## gaseous RuMe2, name: dimethylruthenium
binary-encounter-Bethe (BEB) theory on G0W0 levels//ωB97X-D3(BJ) results
remark: not checked against measurements
total electron-impact ionization cross section at 8 eV: 0.0964 Å²
total electron-impact ionization cross section at 10 eV: 0.894 Å²
total electron-impact ionization cross section at 12 eV: 2.10 Å²
total electron-impact ionization cross section at 15 eV: 4.14 Å²
total electron-impact ionization cross section at 20 eV: 7.45 Å²
total electron-impact ionization cross section at 30 eV: 11.6 Å²